First-principles data

Task: estimate the rev-vdW-DF2 result for dissociation of adsorbed cyclo[C(CH₃)(SiI₃)CHCHCHCH] into adsorbed MeCp and adsorbed SiI₃ on Si-terminated ZrSi₂(021), with axes c < a < b.
Answer: stretched C-Si bond length in the TS geometry (bond breaking) 2.87 angstrom, rigid-slab imaginary frequency at the first-order saddle point, given as a positive number 71 cm^-1, net Bader charge of the adsorbate at the transition state -1.18 e and ZPE correction to the forward barrier -0.07 eV

Q: What does rev-vdW-DF2 give for SiH₃CH₃* → CH₃* + SiH₃* on the Ni/Si-terminated NiSi(010) surface (b < a < c)?
A: The stretched C-Si bond length in the TS geometry (bond breaking) is 2.17 angstrom, the rigid-slab imaginary frequency at the first-order saddle point, given as a positive number is 206 cm^-1, the net Bader charge of the adsorbate at the transition state is -0.24 e and the ZPE correction to the forward barrier is -0.07 eV.

Task: estimate the rev-vdW-DF2 result for the reaction SiCH3* + H* → CH4* + Si* on Si/Ti-terminated C54-TiSi2(131) (axes a < b < c).
Answer: stretched C-Si bond length in the TS geometry (bond breaking) 2.18 angstrom, C-H bond length in the transition state (forming bond) 1.49 angstrom, rigid-slab imaginary frequency at the first-order saddle point, given as a positive number 1287 cm^-1, net Bader charge of the adsorbate at the transition state -0.24 e and ZPE correction to the forward barrier -0.06 eV